junction between GaAs and ZnSe0.875S0.125 grown on GaAs(110)
functional: HSE06 + spin-orbit coupling
remark: this method failed a lab check: barrier for electrons
CBM of ZnSe0.875S0.125 relative to GaAs: 0.032 eV

Ge/Si0.46875Ge0.53125 on Ge(001)
functional: HSE06 + spin-orbit coupling
CBM of Si0.46875Ge0.53125 relative to Ge: -0.305 eV
VBM of Ge relative to Si0.46875Ge0.53125: 0.270 eV
calculated Eg(Ge): 0.716 eV
calculated Eg(Si0.46875Ge0.53125): 0.681 eV